1. BaSrSn<sub>2</sub>O<sub>4</sub> (Pmm2): HSE06 mixing energy relative to SrSnO<sub>2</sub> and BaSnO<sub>2</sub> in the Pmmn structure 14.24 meV/atom